| formula | case | theory | remark | Fermi-level-independent charge state in the band gap of amorphous Al2O3 [e] |
|---|---|---|---|---|
| an O vacancy with added 2 F near the interface of amorphous Al2O3 on amorphous SiO2 | 1.2 Å into the amorphous Al2O3 from interface 1 | r2SCAN | one site in one model; shallow levels aren't counted; includes a wider rearrangement of the stack | 0.00 |